formula, symmetry, case, method, remark, result
hexagonal Mg3Y3Zn2Al, #189, -, HSE06, -, calculated band-gap energy 0.0 eV
orthorhombic Ca2Pt7GaP3, #22, "substitutional S on the P site (S_P) (4-fold site), 1 in 12", r²SCAN, -, substitutional energy 0.2 eV
(010)-oriented monoclinic Mg3Au2Zn4 surface, #12, 6.4 Å film, N12, doubtful: it includes the strain energy of another functional's geometry, surface energy 1.0 J/m2
GaAl2NP2, Imm2, -, HSE06, -, "G_Hill 64.17 GPa; VRH Young's modulus 161.3 GPa; polycrystalline Poisson's ratio ν (Hill average) 0.257; speed of sound (longitudinal, polycrystalline) 7.713 km/s; vt (polycrystal) 4.410 km/s; Debye temperature from elastic constants 570.2 K"
Hf2VTe6, P-1, -, PBEsol+DMFT, -, largest screened d-shell local moment in the paramagnetic phase 1.908 μB; maximum equal-time d-shell moment 2.456 μB
orthorhombic ordered In0.625Ga0.375As, #25, "substitutional P on the As site (P_As) (site 1 of 6), 1 in 16", r²SCAN, -, calculated largest gap near EF 0.268 eV; calculated energy of the lowest unoccupied state relative to the highest occupied state 0.268 eV
MgBeZn2Te4, P3m1, -, HLE16, -, harmonic average of the effective mass of holes over crystal directions 0.478 m_e
YPd5Sn, P4/mmm, "neutral Y-on-Sn antisite, 28-atom cell", r²SCAN, -, density of states within about 0.4 eV of the Fermi energy 0.249 states/eV per atom
(11-20)-oriented trigonal NiCu5 surface, #164, 3.8 Å film, r²SCAN, doubtful, density of states within about 0.2 eV of the Fermi energy 0.460 states/eV per atom
monoclinic ordered MoS1.5Te0.5, #12, "two-dimensional (2D) nanosheet, 3 layers", HSE06+D3, doubtful, ionization potential (IP) 4.8 eV
trigonal IrAgCu2Al4, #156, "neutral Al-on-Ag antisite defect (Al_Ag), 32-atom cell, from the pure elements", OFR2, doubtful: it includes the strain energy of another functional's geometry, energy of formation -0.1 eV
tetragonal BeAg2SiTe4, #82, -, r²SCAN, -, onset energy of strong light absorption (abs. coeff. 10/μm) 1.930 eV; reflectance (589 nm) 36.97 %; index of refraction n for 589 nm light 3.780; imaginary refractive index (589 nm) 1.069; index of refraction n for 193 nm light 1.634; imaginary refractive index (193 nm) 2.046